First-principles data

With r2SCAN on r2SCAN+rVV10 geometries, we obtain for a surface Ti atom (bonded to 8 Si, and to Cl of the adsorbate; 0.1 Å above the adsorbate-free surface's top heavy atom; one of 2 alike) beside intact adsorbed MoCl5 on bare (001) surface of C54-TiSi2 (coverage 0.64 per nm²) (remark: the thin slab distorts; the surface is metastable, as it has a lower form; at best metastable, as a reacted form is lower) a ground-state QTAIM charge of Ti of 1.32 e and a ground-state local spin moment of Ti of -0.01 μ_B. Calculations on a surface Ti atom (bonded to 5 O, and to Cl of the adsorbate; 1.5 Å below the adsorbate-free surface's top heavy atom) beside the adsorbed product of the step O-H* + TiCl4 → O-TiCl3* + HCl on hydroxyl-covered anatase TiO2(001) with a terminal OH density of 4.7 × 10¹⁴ cm⁻² (coverage 0.78 per nm²) with r2SCAN on r2SCAN+rVV10 geometries (remark: the real surface's full reconstruction is left out; the product may have lower forms; less sure, as electrons probably drifted into a level that the hole pulls down) yield a net Bader charge of the core-ionized titanium atom, core-hole charge included of 2.08 e. With r2SCAN on r2SCAN+rVV10 geometries, we obtain for a Ti atom (in Cl3H5HfN3Ti; bonded to 2 N and 3 Cl, and to N of the surface) of the adsorbed product of the step Hf-N-H* + TiCl4 → Hf-N-TiCl3* + HCl (earlier: HfCl4 binds at N-H and loses Cl as HCl, then NH3 replaces the grafted group's Cl with NH2, releasing HCl (three times)) on (0001)-oriented β-Si3N4 with surface concentrations of 6.0 × 10¹⁴ NH2/cm² and 6.0 × 10¹⁴ NH/cm² (coverage 0.67 per nm²) (remark: the product may have lower forms) a ground-state QTAIM charge of Ti of 2.08 e. Calculations on titanium on an iridium site at an antiphase domain boundary lying on (110) in IrAl in Pm-3m, cubic (with a shift of 1/2[1-11], after sliding sideways from the ideal structure) with r2SCAN meta-GGA yield a Bader charge on Ti at the site closest to the fault plane of 1.00 e, a nearest-neighbour distance of Ti at the site closest to the fault plane of 2.636 Å, a Bader charge of Ti far from the fault of 0.85 e, a distance between Ti and its closest neighboring atom, far from the fault of 2.622 Å and a V_rel (far from the fault) of 3.6 Å3. Calculations on a Ti atom (bonded to 5 N at 2.03 to 2.12 Å and 1 O at 2.21 Å; bonded to the added O; 4.2 Å into the electrode from the electrode's outer plane) at O on N's site (4.2 Å into the electrode from the electrode's outer plane) in a stack of amorphous HfO2 sandwiched between TiN(001) electrodes with r2SCAN meta-GGA (remark: one small model of the interface; the stack has a lower, rebuilt form) yield a ground-state QTAIM charge of Ti of 1.84 e. With r2SCAN meta-GGA, we obtain for an extra Ti atom in amorphous Ir45Ta55 (relaxed from the largest voids, mean over sites) (remark: a learned potential made the glass) a Bader effective charge of Ti at the easiest hop's saddle, positive for electron loss of 1.20 e, a Bader atomic volume of Ti at the saddle point of the lowest-barrier jump of 10.1 Å3, a magnetic moment of Ti at the saddle point of the jump with the lowest migration barrier of 0 μ_B and a nearest-neighbour distance of Ti at the saddle point of the lowest-barrier hop of 2.41 Å. Calculations on an interstitial Ti atom in fluorinated silicate glass (SiOF) containing 7% F (charge +1, mean over cells' lowest sites) with r2SCAN meta-GGA (remark: the glass is a bond-switching model) yield a QTAIM charge of Ti of 1.89 e and a total spin moment M_tot of 1 μ_B. With r2SCAN on r2SCAN+rVV10 geometries, we obtain for a Ti atom (in Cl2Ti; bonded to 2 Cl, and to 4 O of the surface) of the adsorbed product of the step TiCl3* → TiCl2* + Cl* (earlier: TiCl4 dissociates at its bond to Cl) on clean wurtzite ZnO(10-10) (coverage 0.75 per nm²) (remark: the product may have lower forms) a ground-state QTAIM charge of Ti of 2.23 e. Calculations on interstitial Ti in tantalum(III) nitride (TaN) in P-62m, hexagonal with r2SCAN meta-GGA yield a q_Bader(Ti) of 1.09 e, a μ(Ti) of 0 μ_B, a trace of the relaxation volume tensor of 14.7 Å3, a closest Ti-N contact of 2.22 Å and a closest Ti-Ta contact of 2.33 Å. Calculations on Li substituting for Mg next to Ti substituting for Mg in periclase (magnesium monoxide) (charge +1, atom: Ti with 6 O at 1.93 to 2.06 Å, part of the defect) with r2SCAN meta-GGA yield a Ti Bader charge q (ground state) of 2.27 e.